DFT results

K₃RbNa₄Te₄ (potassium rubidium sodium telluride) [P4̄3m] by GGA-PBEsol → bulk modulus 17 GPa